Calculations on CrMnPBi in P3m1, No. 156 with PET-OMat-S (machine-learned potential) yield a C44 of 41.83 GPa, a polycrystalline Poisson's ratio ν (Hill average) of 0.271, a longitudinal wave velocity of the polycrystalline aggregate of 3.623 km/s, an aggregate shear-wave velocity V_S of 2.031 km/s and a Debye temperature from elastic constants of 259.4 K.
Calculations on MoCo2Al in Fm-3m with PET-OMat-S (machine-learned potential) yield a G_VRH of 43.61 GPa, a Hill-averaged Young's modulus of 121.0 GPa, a C11 of 190.0 GPa, a C12 of 173.4 GPa, a C44 of 108.9 GPa and a polycrystalline Poisson's ratio ν (Hill average) of 0.387.